Simulation summary

With DFT (PBEsol), we obtain for Hg2ZnSTe2 [I-4m2, #119] an enthalpy of formation of -0.23 eV per atom. Calculations on In3Al2N3P2 [Cm, #8] with OFR2 (remark: doubtful: it includes the strain energy of another functional's geometry) yield an enthalpy of formation of -0.45 eV per atom. With DFT (PBEsol), we obtain for yttrium aluminum nitride (Y3Al2N5) [Immm, #71] an enthalpy of formation of -1.32 eV per atom. Calculations on strontium lead copper oxide (Sr3PbCu2O6) [C2, #5] with r2SCAN meta-GGA yield an enthalpy of formation of -1.98 eV per atom. Calculations on niobium gallium nitride (Nb3GaN) [Cmcm, #63] with HSE06 hybrid DFT yield an enthalpy of formation of -0.82 eV per atom. Calculations on intermetallic Ti4MoIr3 [I4/mmm, #139] with r²SCAN+SOC (remark: doubtful: it includes the strain energy of another functional's geometry) yield an enthalpy of formation of -0.87 eV per atom. Calculations on intermetallic Zr3Pd2In [P4/mmm, #123] with r2SCAN meta-GGA yield an enthalpy of formation of -0.54 eV per atom. With HSE06 hybrid DFT, we obtain for potassium barium bismuth oxide (KBa2BiO5) [Immm, #71] an enthalpy of formation of -1.85 eV per atom. With HSE06 hybrid DFT, we obtain for barium calcium bismuth oxide (Ba2CaBiO6) [R-3, #148] (remark: doubtful: it includes the strain energy of another functional's geometry) an enthalpy of formation of -1.96 eV per atom. With HSE06 hybrid DFT, we obtain for Mg3SiGe [Pmc21] (remark: doubtful: it includes the strain energy of another functional's geometry) an enthalpy of formation of -0.09 eV per atom. With SOGGA, we obtain for In5AlP4Sb2 [Cm, #8] an enthalpy of formation of -0.10 eV per atom. With PET-OMat-S (machine-learned potential), we obtain for indium aluminum antimonide (In3Al2Sb5) [R3m, #160] an enthalpy of formation of -0.11 eV per atom.